First-principles data

[MS2] ZrS2 (space group R-3m), sheet, 1 layer: hole mass (harmonic mean over directions) = 0.284 m_e
[PBEsol] Ga2Al3P3Sb2 (space group Imm2): hole mass (harmonic mean over directions) = 0.332 m_e, shear modulus (Hill average) = 39.20 GPa, Young's modulus (Hill average) = 98.96 GPa, Poisson's ratio (Hill average) = 0.262, Vickers hardness (empirical estimate) = 5.919 GPa
[PBEsol] ScVO4 (space group Cmcm) (remark: doubtful): hole mass (harmonic mean over directions) = 1.921 m_e
[GAM] Hf2S3Se (space group Pm), sheet, 1 layer: hole mass (harmonic mean over directions) = 0.245 m_e
[r2SCAN] Na6H2ClF3 (space group Cm) (remark: doubtful): hole mass (harmonic mean over directions) = 2.207 m_e
[r2SCAN] Cs2KI3 (space group P-3m1): hole mass (harmonic mean over directions) = 1.519 m_e
[LDA] MgZnCdSe2Te (space group Cmc21): hole mass (harmonic mean over directions) = 0.301 m_e, energy of mixing from MgZn2Se2Te and MgCd2Se2Te in the Cmc21 structure = -4.705 meV/atom
[PBEsol] AgBC4P2N2 (space group Cmm2): hole mass (harmonic mean over directions) = 1.667 m_e, highest zone-centre vibration of the computed cell = 2288 cm⁻¹
[vdW-DF3-opt2] SbH4I (space group P4/nmm): hole mass (harmonic mean over directions) = 0.717 m_e, highest zone-centre vibration of the computed cell = 1883 cm⁻¹
[SOGGA] SrCa3Se4 (space group Imma): hole mass (harmonic mean over directions) = 0.373 m_e
[rSCAN] GaAl2AsSb2 (space group Cm): hole mass (harmonic mean over directions) = 0.179 m_e
[PBEsol] CsRbK2Ca4Sb4 (space group I4mm) (remark: doubtful): hole mass (harmonic mean over directions) = 2.594 m_e
[LDA] MgSc2SnO6 (space group P-3m1) (remark: doubtful): hole mass (harmonic mean over directions) = 1.803 m_e
[rVV10] WSSe (space group Pnma): hole mass (harmonic mean over directions) = 0.809 m_e
[vdW-DF-cx] CuBiSF2 (space group Cmcm) (remark: doubtful: it relaxed to a cell whose proportions differ from the given one's by over 8%): hole mass (harmonic mean over directions) = 0.707 m_e
[LDA] CaTlInPbBr6 (space group R3): hole mass (harmonic mean over directions) = 4.864 m_e